Simulation summary

a Ge vacancy near the interface of GeO2 on Ge(001), 0.9 Å into the Ge from interface 1, at a site bonded to 2 Ge + 2 O, Fermi level at the VBM of Ge, against Ge / HISS (remark: one site in one model; the defect moves or rebonds away from this site; not converged with the cell's size; not checked against measurements) / E_f (q = -4): 6.03 eV
a-GaZnO (Ga:Zn = 2:1), Ga atom (bonded to 4 O; 3.46 Å from the defect) at interstitial H (charge +1; as a hydroxyl; nearest metals Ga at 2.4 Å, Ga at 2.5 Å, Zn at 2.5 Å, Ga at 2.6 Å and Ga at 3.4 Å) / r²SCAN (remark: such values missed their lab check; a learned potential made the glass; includes a lasting rearrangement of the glass) / quadrupole interaction constant C_Q of the ⁷¹Ga nucleus: 19.7 MHz / η (EFG): 0.67
gas-phase reaction TiH2F2 + H2 → TiH3F + HF / CCSD(T)//ωB97X-D3(BJ) (remark: the same calculation in ωB97M-V missed its lab check on transition metals' reaction enthalpies) / enthalpy change of the reaction at 298 K: 222.0 kJ mol⁻¹
Cl adsorbed on clean GaN(10-10), coverage 6.1 nm⁻², reaction 1/2 Cl2(g) → Cl(surface), 0.99 nm² slab cell / HSE06//r2SCAN+rVV10 (remark: not checked against measurements; a rebuilt layer, which a real surface needn't reach) / average reaction energy from zero to this coverage: -1.37 eV / average reaction energy from 4.1 per nm² to this coverage: -1.41 eV
hexagonal lanthanum sesquioxide [#164], Zr-vacancy pair (Zr(La)–V(O)), charge -2, spin 3/2, on the O site with 4 La at a mean 2.39 Å, about C3v symmetry, nucleus: Zr with 3 O at 2.06 Å, part of the defect, 3.42 Å from the atom with the most spin / DD-PBE0 on HSE06 geometries (remark: not checked against measurements) / quadrupole interaction constant eQV_zz/h for zirconium-91: -87.8 MHz
wurtzite GaN with Sb on 16.7% of the cation sites, stress-free, one quasi-random Ga40Sb8N48 cell, uniform polarization reversal through the layered hexagonal structure / r2SCAN+rVV10 (remark: not checked against measurements; an electronic state is unsure; a structure has almost no gap, so the k-mesh may be too coarse) / relative energy of the reversed state (initial state = 0, dopants not redistributed): 10.2 meV per formula unit
reaction of adsorbed CoCl2 with adsorbed hydrogen to form adsorbed CoCl and adsorbed HCl on Co/Si-terminated CoSi(100) carrying 15.4 preadsorbed H atoms per nm², slab cell with a surface area of 1.17 nm² / RPBE//rev-vdW-DF2 (remark: no saddle, and the path may rise further) / activation energy along the proposed path, from separately adsorbed reactants: 1.06 eV
4H-carborundum, O-Ti pair (O(C)–Ti(Si)), 4H polytype, charge +1, spin 1/2, on the hexagonal site of C and the quasi-cubic site of Si, about Cs symmetry, nucleus: Ti with 3 C at 2.00 to 2.14 Å and 1 O at 2.13 Å, part of the defect and with the most spin / PBEsol on HSE06 geometries (remark: not checked against measurements) / CQ(⁴⁷Ti): -20.7 MHz